DFT results

Bi₂BrClDy₂Nd₂O₈ in P4mm / DFT-r2SCAN / volume 18 Å³/atom
Ag₂CaLaO₄ in P4/mmm / DFT-r2SCAN / volume 14 Å³/atom
Ca₂Pd₂Zn in Immm / DFT-r2SCAN / volume 21 Å³/atom
CsRb4GeAs3 in Pnma / DFT-HSE06 / volume 38 Å³/atom